DFT results

A sheet of GeIn2Te4 was studied in LDA, where its workfunction equals 5.37 eV.

The (100) facet of MoTi (space group Cmmm, no. 65) (9.4 Å film) was studied in PBE, where its workfunction equals 3.68 eV.